Calculated properties

Q: What does HISS give for the (010) surface plane of SbGaS2Te (Cc) (film thickness 13.9 Å)?
A: The calculated smallest direct gap is 1.884 eV.